{"formula": "one N atom replacing one O atom in amorphous In-Ga-Zn oxide (In:Ga:Zn atomic ratio 3:2:1)", "xc": "DD-PBE0", "remark": "a learned potential made the glass; not checked against measurements, and a related check on crystals missed; a single hole may be bound too weakly", "standard deviation over sites of the effective correlation energy U [eV]": 0.31}
{"formula": "N on O's site in amorphous In-Zn oxide (In:Zn = 2:1)", "xc": "HSE06 (relaxed in HSE06)", "remark": "a learned potential made the glass; not checked against measurements, and a related check on crystals missed", "standard deviation over sites of the effective correlation energy U [eV]": 0.57}